DFT results

K3ZnMn2F9 [P-3m1] by r²SCAN+U => Neel temperature 36 K, mean field temperature 68 K, Curie Weiss temperature -78 K, magnon bandwidth 6.8 meV, fastest magnon speed 2.5 km/s, slowest magnon speed 1.8 km/s
cubic RhGdLiSb [F-43m] by r2SCAN meta-GGA => Neel temperature 3.5 K, mean field temperature 8.3 K, Curie Weiss temperature -14 K, magnon bandwidth 1.2 meV, fastest magnon speed 0.68 km/s, slowest magnon speed 0.17 km/s